Computed values

At the rVV10 level, ordered HgS0.5Se0.5 [P4/mmm, no. 123] shows an E_form of -0.04 eV per atom.